Calculated properties

Crystal; Symmetry; Case; Functional; Remark; Result
Mo(CO)/Mo₅Si₃(110) (Si-terminated); -; -; rev-vdW-DF2; -; "shortest bond from adsorbate Mo to surface Si 2.37 Å; shortest bond from adsorbate Mo to surface Mo 2.89 Å; shortest bond from adsorbate C to surface Mo 2.09 Å; Mo-C bond length within the adsorbate 2.25 Å; Mo-O bond length within the adsorbate 2.08 Å; C-O bond length within the adsorbate 1.29 Å"
GaRhLi₂; F4̄3m; orientation-averaged, single crystal, diffuse surface scattering (p = 0); r2SCAN + a Boltzmann size-effect model; "not checked against measurements; its bulk resistivity comes from a calculation that missed its lab check"; "square-wire resistivity at 295 K (5 nm wide) 26.4 μΩ cm; square-wire resistivity at 295 K (10 nm wide) 17.1 μΩ cm; square-wire resistivity at 295 K (20 nm wide) 12.5 μΩ cm; square-wire resistivity at 295 K (50 nm wide) 9.74 μΩ cm"
O* + NH* → N* + OH* on Mo(111); -; -; optB88-vdW//rev-vdW-DF2; the same calculation in rev-vdW-DF2 missed its lab check; activation barrier from the separately adsorbed reactants 0.60 eV
O vacancy near the interface of HfO₂/SiO₂ on Si(001); -; 0.1 Å into the amorphous SiO2 from interface 2, the first interface of SiO2 with HfO2, at a site bonded to 2 Hf + 1 Si, Fermi level at the VBM of Si, against O2 molecules; HISS; "one site in one model; not checked against measurements"; formation energy (charge 0) 5.96 eV
bare Ru(0001); -; "reaction Ru(EtCp)2 → C14H17Ru* + H* (by C-H scission; Ru(EtCp)2 = bis(ethylcyclopentadienyl)ruthenium) at a full inhibitor layer of diethyl disulfide (bound by Et2S2 → 2 C2H5S*; 2.5 per nm²), less one molecule per cell,, 1.57 nm² cell"; r2SCAN+rVV10; -; "Bader charge of the reacting C atom at the transition state -0.24 e; Bader charge of the reacting H atom at the transition state -0.03 e"
decomposition of adsorbed cyclo[CH(SiH₃)CHCHCHCH] to adsorbed cyclo[CH(SiH₂)CHCHCHCH] and adsorbed H on Si-terminated PtSi(011) (cell axes b < a < c); -; -; rev-vdW-DF2; "this method missed its lab check; DFT didn't follow the whole path"; "activation barrier from the adsorbed reactant 0.46 eV; energy of the transition state relative to the gas-phase reactant -1.55 eV"
amorphous SiO₂ with 4.1 OH groups/nm²; -; "C atom (in C7H18NSi, which has no bond to the surface; bonded to 2 H, N and C; one of 2 alike) of reacted trimethyl(pyrrolidino)silane (turned into C7H18NSi (with H from the slab, with no bond to the surface)), θ = 0.69 nm⁻²"; r2SCAN on r2SCAN+rVV10 geometries; "one small patch, and a learned potential made the glass; the surface is metastable, as it has a lower form; other products may be lower"; "Bader charge of C (ground state) 0.23 e; Bader charge of C (with the core hole, counting its charge) -0.78 e; adsorbate's gain of Bader electrons with the core hole (which overstates the charge transfer) 0.07; range of the initial-state C 1s shifts over the like atoms (highest less lowest) 0.07 eV"
low-density amorphous InGaZnO₄ (5.53 g/cm³); -; "O atom (bonded to 2 In and 1 Ga; 3.28 Å from the defect) at interstitial H (charge -1; as a hydroxyl; nearest metals In at 2.5 Å, Ga at 2.6 Å, In at 2.8 Å, In at 2.8 Å and Zn at 2.9 Å)"; LAK on r2SCAN geometries; "such values missed their lab check; a learned potential made the glass; it may ionize in a larger cell; metals trap two of the electrons, and in HSE06 such forms are almost never as stable as charge +1"; quadrupole coupling C_Q of ¹⁷O 5.25 MHz
Co_Mo with an adjacent S vacancy in freestanding single-layer 2H-MoS₂; -; -; rev-vdW-DF2; -; most stable charge with Fermi level in mid gap 0.00 e
hydroxylated m-ZrO₂(1̄11), bridging OH coverage 4.5 nm⁻²; -; "reaction Zr(NMe2)4 → Zr(NMe2)3* + NMe2* (with further changes of bonds; Zr(NMe2)4 = tetrakis(dimethylamido)zirconium), surface cell area 1.33 nm²"; ωB97M-V//r2SCAN+rVV10; "r2SCAN+rVV10 missed its lab check on barriers; a lower path may exist; includes a rearrangement of the surface"; activation barrier (from the adsorbed state) 1.42 eV
gas-phase ligand exchange between GeH₄ and SiH₃N(CH₃)₂ to form GeH₃N(CH₃)₂ and SiH₄; -; -; ωB97X-D3(BJ); -; "Ge-N distance (new bond in the first product) 1.84 Å; Ge-N Mayer bond order (new bond in the first product) 1.00; Hirshfeld charge on the Ge in the first product 0.33 e; Si-H distance (new bond in the second product) 1.48 Å; Si-H Mayer bond order (new bond in the second product) 0.96; Hirshfeld charge on the Si in the second product 0.29 e"
splitting of the silicon model compound SiH₂(OH)-SiF₃ at the Si-Si bond by HF in water; -; 3 extra explicit H2O, [etchant] = 1 M, associative pathway; ωB97M-V/C-PCM//B3LYP-D4; "this method missed its lab check; the change with temperature is unreliable"; log10 of the Eyring rate per bond in s⁻¹ (80 °C, 1 mol/L of etchant) 5.0